{"compound": "4H-SiC (P63mc) with Be on 1.56% of the C sites (7.6×10²⁰ cm⁻³)", "system": "periodic array of neutral dopants, site beside 4 Si (quasi-cubic), at the undoped r2SCAN lattice, site symmetry 3m, no spin-orbit coupling", "method": "TASK on r2SCAN geometries", "remark": "not checked against measurements; another form is close in energy, and other methods may prefer it; the valence band edge is ill-defined", "computed mean energy of the second-lowest minority-spin in-gap impurity band relative to the VBM [eV]": 1.66, "computed bottom of the second-lowest minority-spin impurity band in the forbidden gap, referenced to the valence band top [eV]": 1.42, "computed upper edge of the second-lowest minority-spin in-gap impurity band relative to the VBM [eV]": 1.86, "fractional occupancy of the second-lowest impurity band in the band gap, minority spin [%]": 0.0, "share of the second-lowest minority-spin impurity band in the gap residing on Be [%]": 24, "proportion of the second-lowest in-gap impurity band localised on the neighbours of Be (minority spin) [%]": 33}
{"compound": "magnesium-doped 4H-SiC (P6_3mc) with [Mg_Si] = 7.6×10²⁰ cm⁻³ (1.56% of that sublattice)", "system": "neutral impurity under periodic boundary conditions, cubic-like (k) site surrounded by 4 C, site-symmetry group 3m, cell held at the undoped r2SCAN lattice, without spin-orbit coupling", "method": "HSE06 on r2SCAN geometries", "remark": "not checked against measurements; another form is close in energy, and other methods may prefer it", "computed mean energy of the second-lowest minority-spin in-gap impurity band relative to the VBM [eV]": 0.78, "computed bottom of the second-lowest minority-spin impurity band in the forbidden gap, referenced to the valence band top [eV]": 0.64, "computed upper edge of the second-lowest minority-spin in-gap impurity band relative to the VBM [eV]": 0.91, "fractional occupancy of the second-lowest impurity band in the band gap, minority spin [%]": 3, "share of the second-lowest minority-spin impurity band in the gap residing on Mg [%]": 5, "proportion of the second-lowest in-gap impurity band localised on the neighbours of Mg (minority spin) [%]": 44}
{"compound": "heavily In-doped diamond (Fd-3m, doping concentration 2.8 × 10²¹ cm⁻³, 1.56% of C lattice sites)", "system": "non-SOC calculation, ordered array of neutral impurities, host at its undoped r2SCAN lattice constants", "method": "r²SCAN", "remark": "not checked against measurements; the valence band edge is ill-defined", "computed mean energy of the second-lowest minority-spin in-gap impurity band relative to the VBM [eV]": 1.00, "computed bottom of the second-lowest minority-spin impurity band in the forbidden gap, referenced to the valence band top [eV]": 0.84, "computed upper edge of the second-lowest minority-spin in-gap impurity band relative to the VBM [eV]": 1.29, "fractional occupancy of the second-lowest impurity band in the band gap, minority spin [%]": 52, "share of the second-lowest minority-spin impurity band in the gap residing on In [%]": 26, "proportion of the second-lowest in-gap impurity band localised on the neighbours of In (minority spin) [%]": 35}